Simulation summary

| Compound | Space group | Theory | Net magnetic moment [μB per atom] |
|---|---|---|---|
| Ba-Cu compound Ba4Cu | Cmce | r²SCAN+rVV10 | 0.1 |
| strontium gallium oxide (Sr3Ga2O6) | I4/mmm | HSEsol | 0.0 |
| lanthanum tin bromide (La4Sn2Br3) | P-3m1 | optB86b-vdW | 0.0 |
| HgSb4Te7 | P-3m1 | HSE06+D3 | 0.0 |